Computed values

Compound	Space group	System	Functional	Remark	Initial-state Sn 3d core-level binding-energy shift relative to the perfect crystal, averaged over 2 atoms 3.2 Å from the defect center [eV]	Initial-state Sn 3d core-level binding-energy shift relative to the perfect crystal, averaged over 3 atoms 3.7 Å from the defect center [eV]
rutile SnO2	P42/mnm	Hf on Sn's site, charge 0	r2SCAN	such values missed their lab check, which had only other elements	0.00	-0.01